{"compound": "LiBi3O4At2", "space_group": "C2", "system": "N substituting for O, 1 in 12", "method": "MS-PBEl", "remark": "doubtful: it includes the strain energy of another functional's geometry", "substitution energy [eV]": 4.15}
{"compound": "TaCu2Al", "space_group": "P4/mmm", "method": "HSE06 hybrid DFT", "calculated energy gap [eV]": 0.00}
{"compound": "MgIn2Ga9", "space_group": "P4/mmm", "system": "neutral vacant In site, 24-atom supercell", "method": "GGA-PBEsol", "mean outward displacement of first-shell atoms from the defect site [Å]": -0.154, "largest atomic shift in the host crystal [Å]": 0.465}
{"compound": "GeSeTe", "space_group": "P3m1", "system": "nanosheet, 1 monolayer", "method": "r2SCAN+rVV10", "average DOS within approximately ±0.2 eV of the Fermi level [states/eV per atom]": 0.437}